DFT results

We ran HISS on the (010) surface of monoclinic ordered In0.25Al0.75P [#8] (7.9 Å thick film) and found that its computed E_gap is 2.93 eV.
When tetragonal CuAgMnSiS4 [#82] is calculated with HSE06, the computed E_gap is 2.55 eV.
When orthorhombic Sc4AsSe3 [#65] is calculated with rMS-RPBEl, the computed E_gap is 0.00 eV.
We ran r2SCAN+SOC on the (110) surface of L21 YCu2In (4.6 Å thick film) and found that its computed E_gap is 0.00 eV.
When the (100) surface of orthorhombic ordered Rb0.5Li0.5Br [#71] (6.4 Å thick film) is calculated with r2SCAN, the computed E_gap is 4.48 eV.
When the (11-20) surface of trigonal CsYCdBr6 [#149] (3.6 Å thick film) is calculated with HSE06, the computed E_gap is 4.81 eV.
When a (001) film of Hf2PtAu (about 13 Å thick, orientation given in the ordered crystal's axes, with zirconium in place of the outermost hafnium) is calculated with HSE06, the computed E_gap is 0.00 eV.
We ran HSE06 on the (10-10) surface of BaIrRh2In4 [R-3m] (3.9 Å film) and found that its computed E_gap is 0.00 eV.